First-principles data

an extra Sn atom in amorphous Si4O5N2, charge +2, Fermi level at mid-gap, mean over cells' lowest sites by DD-PBE0 on r²SCAN geometries (remark: not checked against measurements; a learned potential made the glass) => solution energy (against a free Sn atom) -1.14 eV
two-Si-backed N dangling-bond trap near the Si3N4-on-Si(001) interface, 0.0 Å into the Si from interface 2, total charge -1, reaction: N-H + H in a bond of the channel → bare N + H2 by HISS (remark: one path at one site in one model; the bonds that change differ from those named; not checked against measurements) => forward barrier 1.35 eV
As2Se3 glass, one NO molecule, at the bottleneck in one periodic cell, closest contact 2.56 Å between N of the gas and Se of the glass, opening centred 1.83 Å from the nearest atom of the undisturbed structure by PBE0-D3(BJ) on r²SCAN+rVV10 geometries (remark: not checked against measurements; a learned potential made the glass; the search can miss sites where the gas takes an electron or reacts; a lower path may be missing) => barrier to permeation (highest point of the easiest path through the glass, relative to the free gas) 0.75 eV, barrier to diffusion (highest point of the easiest path through the glass, relative to the lowest site) 0.95 eV
2H-WS2 (P63/mmc) substitutionally doped with tellurium to 3.7×10²⁰ cm⁻³ (1% of the sulfur sites), non-SOC calculation, bulk layered phase, ordered array of charge-neutral dopants, undoped lattice constants from r2SCAN+rVV10 by LAK on r²SCAN+rVV10 geometries (remark: not checked against measurements) => number of free carriers per dopant in the host's bands 0.00